Simulation summary

[DFT-PBEsol] AlScN2(11-20) (R-3m), film 7.6 angstroms in thickness: electron affinity = 3.1 eV